First-principles data

r2SCAN meta-GGA predicts that InGeSiP (space group Pmc21) has a high-frequency relative permittivity of 11.84.